crystal, symmetry, system, method, remark, axial ⁶¹Ni hyperfine coupling b (A∥ = a + 2b) [MHz]
BN, F-43m, "Ni on B's site, charge +1, spin 1, about Cs symmetry, nucleus: Ni with 4 N at 1.77 Å, part of the defect and with the most spin", r²SCAN on HSE06 geometries, "transition-metal guests' couplings missed their lab check; the orbital term is left out, and may be large", 26.7